Calculated properties

With DFT-PBEsol, we obtain for TiBrCl in P4/nmm a largest single-site spin moment (m_max) of 1.794 μ_B.

With DFT-PBEsol, we obtain for CdCl2-type CoCl2 a largest single-site spin moment (m_max) of 2.530 μ_B. As measured, it has an ordered moment of 3.1 μB (rhombohedral, for Co, neutron diffraction).